Computed values

Q: What does rev-vdW-DF2 give for the band of the Si-O stretch of OH bonded to Si (mixed with the motion of the slab's own bonds; 2 modes per cell) at the reacting site before the step O-HfCl3* + iPrOH → O-HfCl2(OiPr)* + HCl (earlier: HfCl4 binds at O-H and loses Cl as HCl) on (101) surface of α-cristobalite SiO$_{2}$ with 4.9 Q³ silanols/nm² (1.6 nm² supercell) (remark: not checked against measurements)?
A: The IR intensity per cell from the dynamic dipole normal to the surface is 2.4 km/mol.